Calculated properties

W(110) (clean surface), reaction Mo(C6H6)2 → Mo(C6H6)* + C6H6* at a full inhibitor layer of butanethiol (bound by BuSH → C4H9S* + ½ H2; 6.1 per nm²), less one molecule per cell,, 1.48 nm² cell, gas at 10 Pa by transition-state theory on optB88-vdW//r²SCAN+rVV10 (remark: not checked against measurements; a structure isn't fully relaxed; from a constrained structure, not a true saddle; the final products' energy is unknown; the inhibitors move aside, over an unknown barrier; the reference layer relaxed to a lower form; the top may be a constrained point on the way into the layer; with estimated vibrations) => log10 of the site-normalized net reaction rate in s⁻¹ at 150 °C, with competing channels neglected -61.9, log10 of the site-normalized net reaction rate in s⁻¹ at 250 °C, with competing channels neglected -50.2, log10 of the site-normalized net reaction rate in s⁻¹ at 350 °C, with competing channels neglected -42.2
bare Ru(0001), reaction Ru(tmm)(CO)3 → Ru(tmm)(CO)2* + CO* (Ru(tmm)(CO)3 = tricarbonyl(trimethylenemethane)ruthenium) at a full inhibitor layer of butyl(dimethylamino)dimethylsilane (bound by SiMe2(nBu)(NMe2) → SiC8H20N* + ½ H2; 1.9 per nm²), less one molecule per cell,, 1.57 nm² cell, gas at 10 Pa by transition-state theory on r²SCAN+rVV10 (remark: not checked against measurements; the product can fall back, so it assumes a further step that takes 1 s; with estimated vibrations) => log10 of the site-normalized net reaction rate in s⁻¹ at 150 °C, with competing channels neglected -1.8, log10 of the site-normalized net reaction rate in s⁻¹ at 250 °C, with competing channels neglected -1.4, log10 of the site-normalized net reaction rate in s⁻¹ at 350 °C, with competing channels neglected -1.2
OH-terminated a-WO3 (4.1 OH/nm²) as a model for tungsten native oxide, reaction O-[C5H13O2Si]* + MoO2Cl2 → O-MoOCl2(O[C5H13O2Si])* at a full inhibitor layer of trimethoxy(propyl)silane (bound by Si(nPr)(OMe)3 + H* → SiC5H13O2* + CH4O; 2.0 per nm²), less one molecule per cell,, 1.46 nm² cell, gas at 10 Pa by transition-state theory on rev-vdW-DF2//r²SCAN+rVV10 (remark: not checked against measurements; from a constrained structure, not a true saddle; one patch of a glass that a learned potential made; the product can fall back, so it assumes a further step that takes 1 s; with estimated vibrations) => log10 of the site-normalized net reaction rate in s⁻¹ at 250 °C, with competing channels neglected -13.7, log10 of the site-normalized net reaction rate in s⁻¹ at 400 °C, with competing channels neglected -13.8, log10 of the site-normalized net reaction rate in s⁻¹ at 550 °C, with competing channels neglected -13.8
methylated amorphous SiO2 (a model of SiOCH), with 2.8 Si-CH3 and 1.4 OH per nm², carrying the product of O-H* + Mo(cht)(CO)3 → O-Mo(CO)3(cht·H)*, reaction Mo(CO)3(cht·H)* + H2 → MoH(CO)3* + cht·H2, 1.45 nm² cell, gas at 10 Pa by transition-state theory on r²SCAN+rVV10 (remark: not checked against measurements; a higher saddle may lie on the way; one patch of a glass that a learned potential made; the precursor's own reaction is doubtful; the slab may have a lower form; with estimated vibrations) => log10 of the site-normalized net reaction rate in s⁻¹ at 150 °C, with competing channels neglected -9.7, log10 of the site-normalized net reaction rate in s⁻¹ at 250 °C, with competing channels neglected -7.4, log10 of the site-normalized net reaction rate in s⁻¹ at 350 °C, with competing channels neglected -5.9, log10 of the site-normalized net reaction rate in s⁻¹ at 450 °C, with competing channels neglected -4.8
amorphous MoO3 with 4.1 OH per nm² (a model of molybdenum's native oxide), carrying the product of O-H* + Ru(tmm)(CO)3 → O-Ru(CO)3(tmm·H)*, reaction Ru(CO)3(tmm·H)* + H2 → RuH(CO)3(tmm·H)* + H* (with that H on an atom that held the fragment), 1.46 nm² cell, gas at 10 Pa by transition-state theory on optB88-vdW//r²SCAN+rVV10 (remark: not checked against measurements; a lower path may exist; one patch of a glass that a learned potential made; the path was followed in a higher electronic state; the product can fall back, so it assumes a further step that takes 1 s; with estimated vibrations) => log10 of the site-normalized net reaction rate in s⁻¹ at 150 °C, with competing channels neglected -22.1, log10 of the site-normalized net reaction rate in s⁻¹ at 250 °C, with competing channels neglected -20.1, log10 of the site-normalized net reaction rate in s⁻¹ at 350 °C, with competing channels neglected -18.7, log10 of the site-normalized net reaction rate in s⁻¹ at 450 °C, with competing channels neglected -17.7
amorphous HfO2 surface with an OH density of 6.7 nm⁻², reaction O-H* + HfCp(OMe)3 → O-Hf(C5H5)(OMe)2* + MeOH (HfCp(OMe)3 = (cyclopentadienyl)trimethoxohafnium) at a full inhibitor layer of (dimethylamino)trimethylsilane (bound by SiMe3(NMe2) + H* → SiC3H9* + C2H7N; 2.5 per nm²), less one molecule per cell,, 1.19 nm² cell, gas at 10 Pa by transition-state theory on ωB97M-V//r²SCAN+rVV10 (remark: not checked against measurements; one patch of a glass that a learned potential made; with estimated vibrations) => log10 of the site-normalized net reaction rate in s⁻¹ at 150 °C, with competing channels neglected -0.5, log10 of the site-normalized net reaction rate in s⁻¹ at 250 °C, with competing channels neglected 0.2, log10 of the site-normalized net reaction rate in s⁻¹ at 350 °C, with competing channels neglected -0.5
Cu(100) (clean surface), reaction [C4H9S]* + Ru(tmm)(CO)3 → [C4H9S]Ru(tmm)(CO)2* + CO (Ru(tmm)(CO)3 = tricarbonyl(trimethylenemethane)ruthenium) at a full inhibitor layer of butanethiol (bound by BuSH → C4H9S* + ½ H2; 5.9 per nm²), 1.01 nm² cell, gas at 10 Pa by transition-state theory on r²SCAN+rVV10 (remark: not checked against measurements; from a constrained structure, not a true saddle; the final products' energy is unknown; with estimated vibrations) => log10 of the site-normalized net reaction rate in s⁻¹ at 150 °C, with competing channels neglected -73.0, log10 of the site-normalized net reaction rate in s⁻¹ at 250 °C, with competing channels neglected -59.2, log10 of the site-normalized net reaction rate in s⁻¹ at 350 °C, with competing channels neglected -49.8
wurtzite CoO(0001) with 5.7 bridging OH per nm² (a model of cobalt's native oxide), reaction O-H* + HfCp2Me2 → O-Hf(C5H5)2Me* + CH4 (HfCp2Me2 = bis(cyclopentadienyl)dimethylhafnium), 1.40 nm² cell, gas at 10 Pa by transition-state theory on r²SCAN+rVV10 (remark: this method missed its lab check on sticking probabilities; an approximate top, which may be no true saddle; the saddle covers only part of the step) => log10 of the site-normalized net reaction rate in s⁻¹ at 150 °C, with competing channels neglected 1.1, log10 of the site-normalized net reaction rate in s⁻¹ at 250 °C, with competing channels neglected 0.5, log10 of the site-normalized net reaction rate in s⁻¹ at 350 °C, with competing channels neglected 0.0, log10 of the site-normalized net reaction rate in s⁻¹ at 450 °C, with competing channels neglected -0.2
clean TiN(100) surface, reaction Ru(PhEt)(Et-chd) → Ru(PhEt)* + Et-chd* (Ru(PhEt)(Et-chd) = (1-ethyl-1,4-cyclohexadiene)(ethylbenzene)ruthenium) at a full inhibitor layer of trimethoxy(propyl)silane (bound by Si(nPr)(OMe)3 → SiC5H13O2* + CH3O*; 1.7 per nm²), less one molecule per cell,, 1.78 nm² cell, gas at 10 Pa by transition-state theory on rev-vdW-DF2//r²SCAN+rVV10 (remark: not checked against measurements; a by-product's leaving isn't counted; from a constrained structure, not a true saddle; the top may be a constrained point on the way into the layer; with estimated vibrations) => log10 of the site-normalized net reaction rate in s⁻¹ at 150 °C, with competing channels neglected -5.0, log10 of the site-normalized net reaction rate in s⁻¹ at 250 °C, with competing channels neglected -4.3, log10 of the site-normalized net reaction rate in s⁻¹ at 350 °C, with competing channels neglected -3.8
amorphous TiO2 with 4.1 OH per nm², carrying the product of O-H* + Mo(NtBu)2(NMe2)2 → O-Mo(NtBu)2(NMe2)* + HNMe2, reaction Mo(NtBu)2(NMe2)* + H2 → MoH(NtBu)(NHtBu)(NMe2)* (with further changes of bonds), 1.46 nm² cell, gas at 10 Pa by transition-state theory on r²SCAN+rVV10 (remark: not checked against measurements; one patch of a glass that a learned potential made; other bonds change too; the precursor's own reaction is doubtful; the product can fall back, so it assumes a further step that takes 1 s; with estimated vibrations) => log10 of the site-normalized net reaction rate in s⁻¹ at 150 °C, with competing channels neglected -3.3, log10 of the site-normalized net reaction rate in s⁻¹ at 250 °C, with competing channels neglected -3.2, log10 of the site-normalized net reaction rate in s⁻¹ at 350 °C, with competing channels neglected -4.6, log10 of the site-normalized net reaction rate in s⁻¹ at 450 °C, with competing channels neglected -5.6
Si(110) at 1 ML H coverage (one H on every top-layer Si), reaction Si-H* + RuO4 → Si-(RuO4·H)*, 1.25 nm² cell, gas at 10 Pa by transition-state theory on HSE06-D3(BJ)//r²SCAN+rVV10 (remark: r2SCAN+rVV10 missed its lab check on sticking probabilities; a lower path may exist; a lower, reacted state exists; an electron probably moves on adsorption) => log10 of the site-normalized net reaction rate in s⁻¹ at 150 °C, with competing channels neglected 3.0, log10 of the site-normalized net reaction rate in s⁻¹ at 250 °C, with competing channels neglected 2.6, log10 of the site-normalized net reaction rate in s⁻¹ at 350 °C, with competing channels neglected 2.4, log10 of the site-normalized net reaction rate in s⁻¹ at 450 °C, with competing channels neglected 2.2
amorphous Al2O3 surface with an OH density of 7.2 nm⁻², reaction O-[C4H12NSi]* + Mo(NtBu)2(NMe2)2 → O-Mo(NtBu)2(NMe2)* + [C4H12NSi]NMe2 (Mo(NtBu)2(NMe2)2 = bis(tert-butylimido)bis(dimethylamido)molybdenum) at a full inhibitor layer of bis(dimethylamino)dimethylsilane (bound by SiMe2(NMe2)2 + H* → SiC4H12N* + C2H7N; 1.8 per nm²), less one molecule per cell,, 1.11 nm² cell, gas at 10 Pa by transition-state theory on HSE06-D3(BJ)//r²SCAN+rVV10 (remark: not checked against measurements; an unconfirmed saddle; crowded by its periodic images; one patch of a glass that a learned potential made; other bonds change too; the slab has a lower form; with estimated vibrations) => log10 of the site-normalized net reaction rate in s⁻¹ at 150 °C, with competing channels neglected -12.8, log10 of the site-normalized net reaction rate in s⁻¹ at 250 °C, with competing channels neglected -11.5, log10 of the site-normalized net reaction rate in s⁻¹ at 350 °C, with competing channels neglected -10.7
bare TiSi2(001) in the C54 phase, reaction Hf(MeCp)2Me(OMe) → C14H19HfO* + H* (by C-H scission; Hf(MeCp)2Me(OMe) = methoxo(methyl)bis(methylcyclopentadienyl)hafnium), 1.57 nm² cell, gas at 10 Pa by transition-state theory on r²SCAN+rVV10 (remark: this method missed its lab check on sticking probabilities; a lower, reacted state exists; assumes that the H is carried off; the saddle may be that of another motion; the slab has a lower form; with estimated vibrations) => log10 of the site-normalized net reaction rate in s⁻¹ at 150 °C, with competing channels neglected 4.1, log10 of the site-normalized net reaction rate in s⁻¹ at 250 °C, with competing channels neglected 4.1, log10 of the site-normalized net reaction rate in s⁻¹ at 350 °C, with competing channels neglected 4.0, log10 of the site-normalized net reaction rate in s⁻¹ at 450 °C, with competing channels neglected 4.0
amorphous Si3N4 with 4.3 NH2 and 4.3 NH per nm², carrying the product of N-H* + CoCp2 → N-Co(C5H5)* + CpH, reaction Co(C5H5)* + H2 → CoH(C5H5)* + H* (with that H on an atom that held the fragment), 1.16 nm² cell, gas at 10 Pa by transition-state theory on r²SCAN+rVV10 (remark: not checked against measurements; a bond of the adsorbed molecule is much longer than in the gas; includes a rearrangement of the surface; its edge-sharing tetrahedra may be unusually reactive; one patch of a glass that a learned potential made; the precursor's own reaction is doubtful; the product can fall back, so it assumes a further step that takes 1 s; the reference surface relaxed to a lower form; the slab has a lower form) => log10 of the site-normalized net reaction rate in s⁻¹ at 150 °C, with competing channels neglected -5.0, log10 of the site-normalized net reaction rate in s⁻¹ at 250 °C, with competing channels neglected -6.1, log10 of the site-normalized net reaction rate in s⁻¹ at 350 °C, with competing channels neglected -6.8, log10 of the site-normalized net reaction rate in s⁻¹ at 450 °C, with competing channels neglected -7.3